Calculations on AlSiP₃ (space group Pnma) with DFT-r2SCAN yield a calculated band gap of 0.52 eV. With DFT-r2SCAN, we obtain for the (111) surface of rock-salt CrN (space group Fm-3m) (ending in half a plane of N over Cr) an outward relaxation of surface N atoms relative to the slab center of -0.23 Å.